First-principles data

Compound & Space group & Case & Functional & Remark & Result \\
\hline
Ta₂Pt₃S₈ & No. 55 & neutral Pt monovacancy, Wyckoff position 2a at (0, 0, 0), Pt-rich limit & r2SCAN & - & unrelaxed formation energy 3.15 eV; change of net moment 0.0 μB \\
cubic perovskite BaZrO₃ & - & Al on the Zr site & r2SCAN with HSE06 band edges & further charges may be stable & zero phonon line (electron capture at charge 0) 3.78 eV; relaxation energy (electron capture at charge 0) 1.18 eV; mean phonon energy (electron capture at charge 0) 51 meV; lower bound on the Huang Rhys factor (electron capture at charge 0) 23.2; classical barrier to nonradiative capture (electron capture at charge 0) 1.43 eV; emission peak if radiative (electron capture at charge 0) 2.60 eV \\
TeSe₂ & No. 166 & (10-110) surface plane, outermost layer Se, subsurface Te & r2SCAN+rVV10 & - & surface energy 0.30 J/m2 \\
TiAs₂O₇ & No. 15 & As interstitial & r2SCAN with HSE06 band edges & further charges may be stable & transition level above valence band (+5/+3) 1.41 eV; transition level below conduction band (+5/+3) 3.17 eV; transition level above valence band (+3/+1) 2.87 eV; transition level below conduction band (+3/+1) 1.71 eV \\